Simulation summary

[PBE] FeAlF5 (Immm): net moment = 0.00 μB per atom
[r²SCAN+U] Ba3FeTa2O9 (P-3m1): net moment = 0.00 μB per atom
[r²SCAN with spin-orbit coupling] TlLaHf2S6 (Pmc21): band gap with spin-orbit coupling in r2SCAN = 1.23 eV
[PBEsol+U+V] TiVF6 (Fm-3m), element: Ti: mean U by linear response = 5.64 eV, mean V to the ligands by linear response = 1.45 eV, d share of the valence-band top by PBEsol+U+V = 79 %
[r2SCAN] Ba2Ru3Zn14 (R-3m): energy of formation = -0.17 eV per atom
[r²SCAN+rVV10] SrBiO2Br (Cmmm): density = 6.45 g/cm³, energy above competing phases = 23 meV/atom, cohesive energy = 4.50 eV/atom
[r2SCAN] VMoAs2 (P63/mmc): volume = 16.2 Å³ per atom
[PBE] PbSe (Cmcm): density = 7.87 g/cm³, energy above competing phases = 49 meV/atom, cohesive energy = 3.30 eV/atom [lab value: PbSe (Fm-3m): cohesive energy = 523 kJ/mol (heats of formation); PbSe (clausthalite, Fm-3m): density = 8.1 g/cm³ (288 K)]